Calculated properties

Compound & Space group & Method & Result \\
\hline
Y6Ni2Rh & Immm & r²SCAN & ε″ (interband, 3 eV) 12; ε″ (interband, 5 eV) 5.3 \\
C16H15NO2S & No. 2 & HSE & computed minimum vertical gap between the valence and conduction bands 3.65 eV; computed energy gap including spin-orbit interaction 3.59 eV \\
Cs3PdCl6 & No. 14 & r2SCAN+rVV10 & mean Bader effective charge QB of Cs 0.87 e; mean Bader effective charge QB of Pd 0.98 e; mean Bader effective charge QB of Cl -0.60 e \\
C8H10CdK2N2 & No. 15 & HSE & computed energy gap 6.2 eV \\
Sc3CBr3 & No. 11 & HSE & computed energy gap 0.0 eV \\
RbCdMoF6 & No. 74 & r2SCAN+U shifted to the HSE06 gap & long-wavelength limit of the optical refractive index n∞ 1.49; ε∞ 2.23; n(589 nm) 1.51; birefringence Δn at long wavelengths 0.011; birefringence at a wavelength of 589 nm 0.011; Abbe no. 53 \\
Sc4NiPd2Zn & No. 166 & r²SCAN & spectral reflectance R(λ) at 450 nm 32 %; spectral reflectance R(λ) at 550 nm 37 %; spectral reflectance R(λ) at 633 nm 47 %; spectral reflectance R(λ) at 650 nm 49 % \\
C10H10FN2O2V & No. 15 & r²SCAN & r2SCAN Eg w/o SOC 3.65 eV \\
Ba2ZnBi3 & No. 25 & r2SCAN+rVV10 & spectral reflectance R(λ) at 450 nm 47 %; spectral reflectance R(λ) at 550 nm 47 %; spectral reflectance R(λ) at 633 nm 45 %; spectral reflectance R(λ) at 650 nm 45 % \\
Na2Co2MnO6 & No. 12 & r2SCAN+U shifted to the HSE06 gap & direct absorption edge (α = 1 μm⁻¹) 3.77 eV; computed absorption onset relative to the band gap 0.13 eV; direct absorption edge (α = 10 μm⁻¹) 4.00 eV; α_dir(589 nm) 0.00 per μm; ideal solar conversion efficiency of a 0.5 micron thick PV cell without phonon-assisted absorption 0.3 % \\
Ir2CuZn & No. 12 & r²SCAN & magnitude of e²qQ/h at the Zn site 20.4 MHz; highest nuclear quadrupole resonance frequency of zinc 6.13 MHz \\
NbRhIrZn & I-4m2 & r²SCAN & mean atomic volume 15 Å3/atom \\
MgCrB4 & Pbam & r²SCAN & magnitude of e²qQ/h at the Cr site 4.73 MHz; highest nuclear quadrupole resonance frequency of chromium 2.38 MHz \\
Y2TiPt4Al3 & P-4m2 & r²SCAN & size of the spin moment per titanium atom with spin-orbit interaction included 0.43 Bohr magnetons \\
BaMg4Ag2 & P42/mnm & r²SCAN & DOS(EF) 0.51 per eV per atom \\
MnPtHfO6 & No. 102 & r2SCAN+U & size of the spin moment per manganese atom with spin-orbit interaction included 2.63 Bohr magnetons \\